DFT results

- yttrium silver tin telluride YAgSnTe3 in P2_1/m: r2SCAN meta-GGA bandgap (r2SCAN, SOC not included) 1.02 eV